## MoAl₅ [#182], Cd_{Mo} center, substituted fraction x = 1/6
DFT-r2SCAN results
unit cell dimension a: 4.888 Å
unit cell dimension c: 8.965 Å
mean distance between the dopant and its 12 nearest neighbours: 2.868 Å
atomic volume change ΔΩ/Ω0: 2.144 %

## Ba₃Ni₂O₆ [#139], Pt_{Ni} center, substituted fraction x = 1/8
DFT-r2SCAN results
unit cell dimension a: 3.920 Å
unit cell dimension c: 21.64 Å
mean distance between the dopant and its 5 nearest neighbours: 2.040 Å
atomic volume change ΔΩ/Ω0: 1.262 %

## RbKNaSb [#164]
DFT-r2SCAN results
unit cell dimension a: 5.669 Å
unit cell dimension c: 11.36 Å
ρ: 2.830 g/cm³
⟨dNN⟩: 3.486 Å
smallest interatomic separation: 3.273 Å

## Ge₇S₂Te₅ [#8], Se_{Te} center (site 3 of 5), substituted fraction x = 1/15
DFT-r2SCAN results
unit cell dimension a: 7.762 Å
cell length b: 4.067 Å
unit cell dimension c: 23.41 Å
mean distance between the dopant and its 6 nearest neighbours: 2.997 Å
atomic volume change ΔΩ/Ω0: -0.603 %

## Hf₂Ti₃CN₄ [#107]
DFT-r2SCAN results
unit cell dimension a: 3.102 Å
unit cell dimension c: 22.01 Å
ρ: 8.914 g/cm³
⟨dNN⟩: 2.122 Å
smallest interatomic separation: 2.047 Å

## La₅Ag₂Sb [#140], Li_{Ag} center, substituted fraction x = 1/8
DFT-r2SCAN results
unit cell dimension a: 8.607 Å
unit cell dimension c: 13.47 Å
mean distance between the dopant and its 9 nearest neighbours: 3.305 Å
atomic volume change ΔΩ/Ω0: 0.036 %

## LaCrP₂O₈ [#147], Si_{P} center, substituted fraction x = 1/6
DFT-r2SCAN results
unit cell dimension a: 4.896 Å
unit cell dimension c: 6.885 Å
mean distance between the dopant and its 4 nearest neighbours: 1.615 Å
atomic volume change ΔΩ/Ω0: 0.118 %

## Y₃Ag₂Si₄ [#12]
DFT-r2SCAN results
unit cell dimension a: 10.73 Å
cell length b: 4.240 Å
unit cell dimension c: 8.211 Å
ρ: 5.439 g/cm³
⟨dNN⟩: 2.606 Å
cell angle beta (conventional cell): 103.5 degrees

## Pb5STe4 [C2/m], Na substituting for Pb (next to 6 Te), 1 in 15
DFT-r2SCAN results
remark: doubtful: the k-mesh, or the interpolation on it, may be too coarse
unit cell dimension a: 15.06 Å
cell length b: 4.532 Å
unit cell dimension c: 11.04 Å

## MoAu2 [Cmcm]
DFT-r2SCAN results
unit cell dimension a: 8.539 Å
cell length b: 5.012 Å
unit cell dimension c: 4.693 Å
ρ: 16.20 g/cm³
⟨dNN⟩: 2.752 Å
average distance between Mo and its 12 nearest neighbours: 2.861 Å

## VCo₇ [#225], Mn_{V} center, substituted fraction x = 1/4
DFT-r2SCAN results
remark: doubtful
unit cell dimension a: 7.079 Å
mean distance between the dopant and its 12 nearest neighbours: 2.525 Å
atomic volume change ΔΩ/Ω0: 0.730 %

## Ni₂AuCu [#99]
DFT-r2SCAN results
unit cell dimension a: 2.744 Å
unit cell dimension c: 6.679 Å